DFT results

r2SCAN on HSE06 geometries gives Be on Ga's site next to O on As's site in zinc-blende GaAs (F-43m) (charge -1, spin 1/2, about Cs symmetry, nucleus: Ga with 4 As at 2.44 to 2.46 Å, 4.06 Å from the atom with the most spin) (remark: this charge is never the stable one) a net spin on the atom (in its Voronoi cell) of 0.027 electrons. DD-PBE0 on HSE06 geometries gives an interstitial Rh atom in 4H-carborundum (P6_3mc) (4H polytype, charge +1, spin 1, about C3v symmetry, nucleus: Si with 4 C at 1.85 to 1.88 Å, 4.0 Å from the atom with the most spin, mean of 3 alike) (remark: the ground state is unsure) a net spin on the atom (in its Voronoi cell) of 0.031 electrons. DD-PBE0 on HSE06 geometries gives an interstitial H atom neighboring Y at the Hf position in baddeleyite-type hafnium(IV) oxide (charge -1, spin 1/2, about C1 symmetry, nucleus: Hf with 7 O at 2.05 to 2.23 Å, 3.34 Å from the atom with the most spin) (remark: this charge is never the stable one) a net spin on the atom (in its Voronoi cell) of 0.032 electrons. PBEsol on HSE06 geometries predicts that N on P's site next to P on In's site in zinc-blende InP (F-43m) (charge +1, spin 1/2, about C3v symmetry, nucleus: In with 4 P at 2.55 to 2.56 Å, 4.43 Å from the atom with the most spin, mean of 3 alike) (remark: this charge is never the stable one) has a net spin on the atom (in its Voronoi cell) of -0.001 electrons.